Computed values

compound & symmetry & theory & remark & result \\
\hline
Bi4 Ca1 Mg4 Yb1 & C2/m & DFT-PBEsol & 4f levels left out & direction-averaged hole mass m_h (harmonic mean) 0.096 mₑ \\
N2 Ta1 V1 & P-3m1 & DFT-PBE & - & near-Fermi-level density of states (DOS, window half-width ≈ 0.2 eV) 0.437 states/eV per atom; Fermi velocity averaged over the Fermi surface 2.810 10⁵ m/s \\